Mg₆PtAg [R-3m, rhombohedral] | r2SCAN | mean Bader basin volume (Mg): 7.5 Å³ | mean Bader basin volume (Pt): 54.5 Å³ | mean Bader basin volume (Ag): 47.6 Å³
LaYCoCu [Amm2, orthorhombic] | r2SCAN | width of hyperbolic range: 0.00 eV | mean interband ε2 from 800 to 2500 nm: 38
MgNiAgIn [F-43m, cubic] | r2SCAN | volume: 16.5 Å³ per atom
RaEuCl₄ [P4/mmm, tetragonal] | r2SCAN+rVV10 shifted to the HSE06 gap | refractive index at long wavelengths: 1.69 | electronic permittivity: 2.86 | refractive index at 589 nm: 1.71 | birefringence at long wavelengths: 0.005 | birefringence at 589 nm: 0.006 | Abbe number: 42